First-principles data

Q: What does DFT (PBEsol) give for zinc-blende Si₀.₅Sn₀.₅?
A: The V/N is 27.0 Å³ per atom.

Task: estimate the DFT (PBEsol) result for Hf2ZrNbO8 (P-4m2).
Answer: density ρ 8.621 g/cm³, mean NN distance 2.057 angstrom, lattice constant a 3.556 angstrom, length of lattice vector c 10.19 angstrom and average distance from the Nb site to its 4 nearest neighbors 2.040 angstrom